Calculated properties

Within r2SCAN, Mn-doped Σ7 (321)[-111] symmetric tilt grain boundary in fcc Cu (Γ = 1/0.96 atoms/nm²) (remark: not checked against measurements) is found to have a surface segregation energy from a substitutional site in bulk Cu, solute at its most stable site on either fracture surface (negative if bound) of -0.16 eV.